DFT results

1. melt-quenched amorphous InGaZnO<sub>4</sub> (quench rate 3 K/ps), O atom (neighbours Ga at 1.89 Å (which has 4 O), In at 2.09 Å (6 O), Zn at 2.18 Å (3 O), In at 2.18 Å (6 O); 2.99 Å from the defect) at interstitial H (charge -1; as H on metal; nearest metals Zn at 1.5 Å, Ga at 2.5 Å, Ga at 2.7 Å, In at 2.9 Å and Ga at 3.0 Å): HSE06 on r2SCAN geometries (remark: such values missed their lab check; a learned potential made the glass; usually not the lowest form at this charge; includes a lasting rearrangement of the glass) quadrupole coupling C_Q of ¹⁷O 3.81 MHz, field-gradient asymmetry η 0.50